Within r2SCAN+rVV10, Ti2Ta (P6/mmm) is found to have a total magnetic moment per atom of 0.0 μ_B/atom.

Within r2SCAN meta-GGA, Zn2Si5O12 (P21, no. 4) is found to have a total magnetic moment per atom of 0.0 μ_B/atom.

Within r2SCAN meta-GGA, Nb8V (I4/mmm, no. 139) is found to have a total magnetic moment per atom of 0.0 μ_B/atom.

Hf3B4Se (P-6m2, no. 187) was studied in r2SCAN meta-GGA, where its total magnetic moment per atom equals 0.0 μ_B/atom.

Within r2SCAN meta-GGA, Nb2RhB2 (P4/mnc) is found to have a total magnetic moment per atom of 0.0 μ_B/atom.

Ti3FeRu2P3 (Amm2, no. 38) was studied in r2SCAN+rVV10 (remark: the magnetic order is undecided), where its total magnetic moment per atom equals 0.2 μ_B/atom.

TaBSe3 (P3m1, no. 156) was studied in r2SCAN+rVV10, where its total magnetic moment per atom equals 0.0 μ_B/atom.

Within r2SCAN+U, BiMn2O5 (Pbam) is found to have a total magnetic moment per atom of 0.0 μ_B/atom.

Within r2SCAN meta-GGA, V5ReN3 (Cm, no. 8) is found to have a total magnetic moment per atom of 0.0 μ_B/atom.

CH2O2F2·HF (P-1) was studied in r2SCAN+rVV10, where its total magnetic moment per atom equals 0.0 μ_B/atom.

MoNF (P63mc, no. 186) was studied in r2SCAN+D4, where its total magnetic moment per atom equals 0.0 μ_B/atom.

MnFeGe2 (P21) was studied in r2SCAN meta-GGA, where its total magnetic moment per atom equals 1.2 μ_B/atom.

Within r2SCAN meta-GGA, SrAl2Ge2 (Pnma) is found to have a total magnetic moment per atom of 0.0 μ_B/atom.

NF3 (P63mc, no. 186) was studied in r2SCAN meta-GGA, where its total magnetic moment per atom equals 0.0 μ_B/atom.

Within r2SCAN meta-GGA, NaCa3Bi2N4 (Pmmm) is found to have a total magnetic moment per atom of 0.0 μ_B/atom.

CsTlZrTe2Se (P21/c, no. 14) was studied in r2SCAN meta-GGA, where its total magnetic moment per atom equals 0.0 μ_B/atom.

CsPrCdS3 (Cmcm) was studied in r2SCAN+rVV10 (remark: 4f moments left out), where its total magnetic moment per atom equals 0.0 μ_B/atom.

Within r2SCAN+rVV10, YSb (F-43m, no. 216) is found to have a total magnetic moment per atom of 0.0 μ_B/atom.

ScAlTeO6 (P321, no. 150) was studied in r2SCAN meta-GGA, where its total magnetic moment per atom equals 0.0 μ_B/atom.

Within HSE06 hybrid DFT, SrPbO3 (R-3, no. 148) is found to have a total magnetic moment per atom of 0.0 μ_B/atom.

MgGe4Se5 (R-3m) was studied in r2SCAN+rVV10, where its total magnetic moment per atom equals 0.0 μ_B/atom.

TlTiO(AsO4) (Pna21, no. 33) was studied in r2SCAN meta-GGA, where its total magnetic moment per atom equals 0.0 μ_B/atom.

K3Bi3Ti4V2O18 (P2) was studied in r2SCAN meta-GGA, where its total magnetic moment per atom equals 0.0 μ_B/atom.

MgGaF3 (R3m) was studied in r2SCAN+rVV10, where its total magnetic moment per atom equals 0.0 μ_B/atom.